## 4H-SiC (space group P63mc), interstitial F, 4H polytype, charge -1, no free-carrier scattering, 1e20 defects/cm³
PBEsol (partly with r2SCAN force constants) + T-matrix and Boltzmann transport results
remark: the same calculation in r2SCAN missed its lab check on dopants that give free carriers; the defect's scattering is probably a little low; from a small supercell, whose images affect the defect strongly
in-plane (⊥ c) lattice thermal conductivity at room temperature: 305 W/(m K)
lattice thermal conductivity along the c axis at room temperature: 263 W/(m K)